Simulation summary

PET-OMAD-S+D3(BJ) (machine-learned potential) gives KLi2P (space group Pmmn) a bulk modulus B of 26 GPa.